Within DFT-PBE, Ag3Cu3Sn2 in Pm is found to have an enthalpy of formation of 0.1 eV per atom.
Within PET-OMAD-S (machine-learned potential), monoclinic YSc3InN5 in No. 8 is found to have an enthalpy of formation of -1.6 eV per atom.
Within DFT-r2SCAN, hexagonal AuLi in No. 194 is found to have an enthalpy of formation of -0.4 eV per atom.
orthorhombic Ag5NiSn2 in No. 59 was studied in PET-OMat-S (machine-learned potential), where its enthalpy of formation equals 0.0 eV per atom.
Within DFT-PBEsol, rhombohedral TaNbCN in No. 160 is found to have an enthalpy of formation of -1.0 eV per atom.
Within DFT-PBEsol, trigonal Sn3C in No. 156 is found to have an enthalpy of formation of 0.5 eV per atom.
tetragonal Cu8Sb3As in No. 99 was studied in DFT-PBE (remark: doubtful: it includes the strain energy of another functional's geometry), where its enthalpy of formation equals 0.0 eV per atom.
trigonal La2LuAl3O9 in No. 164 was studied in DFT-PBE, where its enthalpy of formation equals -3.2 eV per atom.
NiNb2O6 in P42/mnm was studied in DFT-PBEsol, where its enthalpy of formation equals -2.3 eV per atom.
Within optB88-vdW, Hf2W3N5 in R-3m (remark: doubtful: it includes the strain energy of another functional's geometry) is found to have an enthalpy of formation of -0.7 eV per atom.
InBiS2 in P-6m2 was studied in DFT-PBE, where its enthalpy of formation equals -0.1 eV per atom.
Within WC, Cd3Se2Te in Immm is found to have an enthalpy of formation of -0.4 eV per atom.